Calculated properties

The removal of one surface atom as SiH(g) on H-passivated Si(111) slab, one H per top Si atom, with 1.7 H per square nanometre adsorbed on it (1.15 nm² supercell) was studied in rev-vdW-DF2//r²SCAN+rVV10 (remark: not checked against measurements; a rebuilt layer, which a real surface needn't reach; an upper bound), where its removal energy (at the easiest site found, with any ligands taken from the surface) equals 6.52 eV.